DFT results

According to DFT (r2SCAN), tetragonal Mg5PdIn in P4/mmm, #123 has an average volume per atom of 21.0 Å^3/atom.
At the SCAN level, tetragonal Tl4CdHgSi2Se8 in P-42m, #111 shows an average volume per atom of 27.3 Å^3/atom.